Formula; Symmetry; Method; Bulk modulus [GPa]
AsBa4S2; Cmcm; r2SCAN+rVV10; 34
GaNiRuZn; F-43m; r2SCAN meta-GGA; 197